BLYP predicts that the (11-20) surface of YAlN2 [R-3m] (9.6 Å film) (remark: doubtful: it includes the strain energy of another functional's geometry) has a surface energy γ of 1.02 J/m^2.
MACE-MPA-0 (machine-learned potential) gives a (100)-oriented surface of monoclinic CoGeIrSi [P21] (slab thickness = 9.4 Å) a surface energy γ of 1.25 J/m^2.
r²SCAN predicts that a (001)-oriented surface of monoclinic AlTaO4 (aluminum orthotantalate) [P2/c] (slab thickness = 4.9 Å) has a surface energy γ of 1.53 J/m^2.
r²SCAN predicts that a (010)-oriented surface of orthorhombic ordered Ga0.5Al0.5P [Pmc21] (slab thickness = 13.3 Å) has a surface energy γ of 0.94 J/m^2.
PBE predicts that the (11-20) surface of LiGaSe2 [R3m] (4.1 Å film) has a surface energy γ of 0.17 J/m^2.
PBEsol predicts that the (010) surface of Cd3HgTe4 [Cm] (6.9 Å film) has a surface energy γ of 0.23 J/m^2.
PBEsol gives the (110) surface of MoNi [P4/mmm] (7.4 Å film) a surface energy γ of 2.80 J/m^2.
SevenNet-l3i5 (machine-learned potential) predicts that the (010) surface of Sc2Se3 [Pnma] (7.6 Å film) has a surface energy γ of 0.23 J/m^2.
SevenNet-0+D3(BJ) (machine-learned potential) predicts that a (100)-oriented surface of orthorhombic ordered In0.2Ga0.4Al0.4P [Imm2] (slab thickness = 5.9 Å) has a surface energy γ of 0.99 J/m^2.
PBEsol gives a (001)-oriented surface of wolframite nickel tungsten oxide (slab thickness = 9.8 Å) a surface energy γ of 1.35 J/m^2.
LDA gives a (010)-oriented surface of monoclinic As6GaIn5 [Cm] (slab thickness = 13.0 Å) (remark: doubtful: it includes the strain energy of another functional's geometry) a surface energy γ of 0.66 J/m^2.
revPBE predicts that a (110)-oriented surface of B2 cobalt monoaluminide (slab thickness = 8.0 Å) (remark: doubtful: it includes the strain energy of another functional's geometry) has a surface energy γ of 2.00 J/m^2.
PET-OMAD-S (machine-learned potential) predicts that a (001)-oriented surface of B20 AlPt [P213] (slab thickness = 4.9 Å) has a surface energy γ of 1.55 J/m^2.
rigid-ion Morse (force field) gives a (001)-oriented surface of monoclinic Al4GeO8 [C2/m] (slab thickness = 15.1 Å) a surface energy γ of 2.41 J/m^2.
LDA predicts that a (110)-oriented surface of cubic AlCuNi [F-43m] (slab thickness = 7.9 Å) (remark: doubtful: it includes the strain energy of another functional's geometry) has a surface energy γ of 1.58 J/m^2.
PBE+D3(BJ) predicts that a (11-20)-oriented surface of trigonal AlAs4BGa2 [P3m1] (slab thickness = 5.8 Å) (remark: doubtful: it includes the strain energy of another functional's geometry) has a surface energy γ of 0.71 J/m^2.